Computed values

- Hf3Ru (space group Pm-3n): DFT (PBEsol) formation energy -0.15 eV per atom
- MnCdO<sub>3</sub> (space group I4/mcm): r2SCAN meta-GGA (remark: not the ground state) formation energy -1.67 eV per atom
- Cu<sub>4</sub>CoNb (space group F-43m): HSE06 hybrid DFT (remark: doubtful: a missing or small moment may come from starting with too little spin, or none) formation energy 0.30 eV per atom
- TaSi3C2Ge2 (space group P-4m2): RPA@r2SCAN formation energy 0.17 eV per atom
- SnZrHfSe<sub>6</sub> (space group R-3): SOGGA11 (remark: doubtful: it includes the strain energy of another functional's geometry) formation energy -1.01 eV per atom
- TiCo4Ga3 (space group Pmmm): MACE-MPA-0 (machine-learned potential) formation energy -0.37 eV per atom
- CaLa2PbO6 (space group R-3): HSE06 hybrid DFT formation energy -2.67 eV per atom
- Ag<sub>2</sub>F<sub>3</sub> (space group R-3c), initial symmetry R-3c: HSE06 hybrid DFT (remark: doubtful: it includes the strain energy of another functional's geometry) formation energy -1.00 eV per atom